With r²SCAN+D3(BJ), we obtain for C11H12FIN4O3 [P1] an electron effective mass m* of 1.86 mₑ.
With optB88-vdW, we obtain for C7H6FN3O4S2 [P1, No. 1] (+2.4% biaxial strain in the (001) plane) (remark: doubtful) an electron effective mass m* of 8.79 mₑ.
With LAK, we obtain for Ir4Sb4TeS3 [R3, No. 146] an electron effective mass m* of 0.90 mₑ.
With HSE06+D3, we obtain for AgGaP2SeS5 [P1] an electron effective mass m* of 0.35 mₑ.
With rev-vdW-DF2, we obtain for Pb3As2O8 [C2/m] (remark: doubtful: it relaxed to a cell whose proportions differ from the given one's by over 8%) an electron effective mass m* of 1.06 mₑ.
With WC, we obtain for Ca4Bi2O [I4/mmm, No. 139] an electron effective mass m* of 0.19 mₑ.
With r²SCAN, we obtain for ScInN2 [P3m1, No. 156] (-3.6% uniaxial strain along [0001], other dimensions held) an electron effective mass m* of 0.22 mₑ.
With PBEsol, we obtain for Zn6S5Se [R3m, No. 160] an electron effective mass m* of 0.16 mₑ.